Al₆Fe₅Mn (Cmmm, orthorhombic); SevenNet-0 (machine-learned potential); bulk modulus K 162 GPa
TiTaNbIr (F-43m); SevenNet-0 (machine-learned potential); bulk modulus K 238 GPa
ordered AlP₀.₂Sb₀.₆As₀.₂ (Cm, monoclinic); DFT-PBEsol; bulk modulus K 62 GPa
Ir12Co2Ru (I4/m); PET-OMat-S (machine-learned potential); bulk modulus K 303 GPa
Al₄Nb (Cm, monoclinic); SevenNet-l3i5 (machine-learned potential); bulk modulus K 93 GPa
TiNbMoAl (P4mm); DFT-PBEsol; bulk modulus K 164 GPa
RbKScSbTe4 (P2/m); PET-OMAD-S+D3(BJ) (machine-learned potential); bulk modulus K 35 GPa
Al₃Ga₂InScN₇ (Cm, monoclinic); MACE-MPA-0 (machine-learned potential); bulk modulus K 159 GPa
BaMgCu (P4/nmm); PET-OMat-S (machine-learned potential); bulk modulus K 20 GPa
Ag₄NaCl₅ (I4/mmm, tetragonal); PET-MAD-S 1.6+D3(BJ) (machine-learned potential); bulk modulus K 45 GPa
Ru₄Y₅Ca (P4/mmm, tetragonal); DFT-PBEsol; bulk modulus K 73 GPa
ZrTaNbMoS8 (Pmm2); rVV10; bulk modulus K 50 GPa